Computed values

UTe2Br2 [C2/m] by r²SCAN+rVV10 => magnetic moment 0.00 μB per atom
Ce1 H1 O1 [R-3m] by r2SCAN meta-GGA => magnetic moment 0.00 μB per atom